{"compound": "β-Si3N4(0001) with 6.0 OH and 6.0 NH per nm²", "system": "band of the rock of CH3 bonded to Si (mixed with the antisymmetric Si-C stretch of CH3 bonded to Si; the 2nd highest in wavenumber of 3 such; 2 modes per cell) at the reacting site after the step O-H* + SiMe3(NMe2) → O-SiMe3* + HNMe2, 1.5 nm² cell", "method": "r2SCAN+rVV10", "remark": "not checked against measurements; the product may have lower forms", "infrared intensity (per cell, field normal to the surface) [km/mol]": 0.3}
{"compound": "amorphous SiO2 with 4.1 OH per nm²", "system": "band of the O-H stretch of weakly hydrogen-bonded OH bonded to Si (one mode per cell) at the reacting site before the step O-H* + (O)2MoCl3* → (O)3MoCl2* + HCl (earlier: MoCl5 binds at O-H and loses Cl as HCl, then the grafted group loses Cl as HCl to another O-H), 1.5 nm² cell", "method": "rev-vdW-DF2", "remark": "not checked against measurements; one small patch, and a learned potential made the glass", "infrared intensity (per cell, field normal to the surface) [km/mol]": 50}
{"compound": "clean 2×1-reconstructed Si(001) surface", "system": "band of the Ge-Si stretch of SiH3 bonded to Ge (one mode per cell) at the reacting site after the step SiH4(g) → SiH3* + H* (at neighbouring atoms of two dimers in one row (bare Si and bare Ge)), 2.4 nm² supercell", "method": "rev-vdW-DF2", "remark": "not checked against measurements; the product may have lower forms", "infrared intensity (per cell, field normal to the surface) [km/mol]": 0.0}
{"compound": "amorphous InGaZnO₄ surface carrying 6.9 × 10¹⁴ OH/cm²", "system": "band of the torsion of CH3 bonded to C (mixed with the skeletal bend at N bonded to two C and Si; one mode per cell) at the reacting site before the step O-SiH2(NEt2)* + H2O → O-SiH2(OH)* + HNEt2 (earlier: SiH2(NEt2)2 binds at O-H and loses NEt2 as HNEt2), 1.2 nm² supercell", "method": "rev-vdW-DF2", "remark": "not checked against measurements; one small patch, and a learned potential made the glass", "infrared intensity (per cell, field normal to the surface) [km/mol]": 1.8}
{"compound": "uncovered (0001) face of ruthenium", "system": "band of the antisymmetric deformation of CH3 bonded to Ru and Si (mixed with the antisymmetric deformation of CH3 bonded to Si; the higher in wavenumber of 2 such; 2 modes per cell) at the reacting site after the step SiHMe3 → SiMe3* + H*, 1.0 nm² supercell", "method": "r2SCAN+rVV10", "remark": "not checked against measurements; the product may have lower forms", "infrared intensity (per cell, field normal to the surface) [km/mol]": 0.3}